{"formula": "clean tungsten (110) surface", "case": "H2O adsorbed on a full inhibitor layer of butanal (bound by butanal → C4H7O* + ½ H2; 4.0 per nm²), simulation cell cross-section 1.48 nm²", "xc": "transition-state theory on optB88-vdW//r2SCAN+rVV10", "remark": "r2SCAN+rVV10 missed its lab check on layers' densities and losses", "E_a(molecular desorption, 250 °C) in the Arrhenius rate law [eV]": 0.55, "log10 of the molecular desorption rate constant in s⁻¹ at 150 °C": 10.7, "log10 of the molecular desorption rate constant in s⁻¹ at 250 °C": 12.0, "log10 of the molecular desorption rate constant in s⁻¹ at 350 °C": 12.8}
{"formula": "a-HfO₂ (6.7 OH/nm²)", "case": "methanesulfonic acid adsorbed, simulation cell cross-section 1.19 nm²", "xc": "transition-state theory on HSE06-D3(BJ)//r2SCAN+rVV10", "remark": "not checked against measurements; one patch of a glass that a learned potential made", "E_a(molecular desorption, 250 °C) in the Arrhenius rate law [eV]": 1.26, "log10 of the molecular desorption rate constant in s⁻¹ at 150 °C": 2.9, "log10 of the molecular desorption rate constant in s⁻¹ at 250 °C": 5.8, "log10 of the molecular desorption rate constant in s⁻¹ at 350 °C": 7.7, "log10 of the molecular desorption rate constant in s⁻¹ at 450 °C": 9.1}
{"formula": "TiN(111) capped by 1 ML O in the next-layer N positions, with one in three O bearing H", "case": "tricarbonyl(cycloheptatriene)molybdenum adsorbed, simulation cell cross-section 0.93 nm²", "xc": "transition-state theory on rev-vdW-DF2//r2SCAN+rVV10", "remark": "not checked against measurements", "E_a(molecular desorption, 250 °C) in the Arrhenius rate law [eV]": 0.72, "log10 of the molecular desorption rate constant in s⁻¹ at 150 °C": 9.7, "log10 of the molecular desorption rate constant in s⁻¹ at 250 °C": 11.4, "log10 of the molecular desorption rate constant in s⁻¹ at 350 °C": 12.5}
{"formula": "amorphous SiO2 with 4.1 OH per nm²", "case": "MoCl5 adsorbed on a full inhibitor layer of pinacolborane (bound by HBpin + H* → BC6H12O2* + H2; 2.8 per nm²), 1.45 nm² cell", "xc": "transition-state theory on r2SCAN+rVV10", "remark": "not checked against measurements; one patch of a glass that a learned potential made; the reference layer relaxed to a lower form; the slab has a lower form; with estimated vibrations", "E_a(molecular desorption, 400 °C) in the Arrhenius rate law [eV]": 0.48, "log10 A (s⁻¹), molecular desorption, 400 °C": 16.5, "log10 of the molecular desorption rate constant in s⁻¹ at 250 °C": 11.9, "log10 of the molecular desorption rate constant in s⁻¹ at 400 °C": 13.0}
{"formula": "a-TiO₂ (4.1 OH/nm²)", "case": "tetrakis(dimethylamido)hafnium adsorbed on a full inhibitor layer of ethanol (bound by EtOH + OH* → C2H5O* + H2O; 4.1 per nm²), less one molecule per cell,, simulation cell cross-section 1.46 nm²", "xc": "transition-state theory on HSE06-D3(BJ)//r2SCAN+rVV10", "remark": "not checked against measurements; one patch of a glass that a learned potential made; with estimated vibrations", "E_a(molecular desorption, 250 °C) in the Arrhenius rate law [eV]": 1.67, "log10 of the molecular desorption rate constant in s⁻¹ at 150 °C": 3.1, "log10 of the molecular desorption rate constant in s⁻¹ at 250 °C": 6.9, "log10 of the molecular desorption rate constant in s⁻¹ at 350 °C": 9.4}
{"formula": "amorphous Al2O3 with 7.2 OH per nm²", "case": "phenylphosphonic acid adsorbed, 1.11 nm² cell", "xc": "transition-state theory on rev-vdW-DF2//r2SCAN+rVV10", "remark": "not checked against measurements; includes a surface proton's move; one patch of a glass that a learned potential made; the slab has a lower form", "E_a(molecular desorption, 250 °C) in the Arrhenius rate law [eV]": 2.30, "log10 of the molecular desorption rate constant in s⁻¹ at 150 °C": -6.8, "log10 of the molecular desorption rate constant in s⁻¹ at 250 °C": -1.6, "log10 of the molecular desorption rate constant in s⁻¹ at 350 °C": 2.0, "log10 of the molecular desorption rate constant in s⁻¹ at 450 °C": 4.5}
{"formula": "a-WO₃ with 4.1 OH/nm² (W native oxide model)", "case": "aniline adsorbed, simulation cell cross-section 1.46 nm²", "xc": "transition-state theory on rev-vdW-DF2//r2SCAN+rVV10", "remark": "not checked against measurements; one patch of a glass that a learned potential made", "E_a(molecular desorption, 250 °C) in the Arrhenius rate law [eV]": 0.88, "log10 of the molecular desorption rate constant in s⁻¹ at 150 °C": 7.2, "log10 of the molecular desorption rate constant in s⁻¹ at 250 °C": 9.2, "log10 of the molecular desorption rate constant in s⁻¹ at 350 °C": 10.6, "log10 of the molecular desorption rate constant in s⁻¹ at 450 °C": 11.5}
{"formula": "model native oxide of Cu: Cu₂O(100), bridging OH coverage 5.6 per nm²", "case": "tricarbonyl(trimethylenemethane)ruthenium adsorbed on a full inhibitor layer of (dimethylamino)trimethylsilane (bound by SiMe3(NMe2) + H* → SiC3H9* + C2H7N; 2.8 per nm²), less one molecule per cell,, simulation cell cross-section 1.43 nm²", "xc": "transition-state theory on r2SCAN+rVV10", "remark": "not checked against measurements; with estimated vibrations", "E_a(molecular desorption, 250 °C) in the Arrhenius rate law [eV]": 0.66, "log10 A (s⁻¹), molecular desorption, 250 °C": 17.6, "log10 of the molecular desorption rate constant in s⁻¹ at 150 °C": 9.7, "log10 of the molecular desorption rate constant in s⁻¹ at 250 °C": 11.2, "log10 of the molecular desorption rate constant in s⁻¹ at 350 °C": 12.2}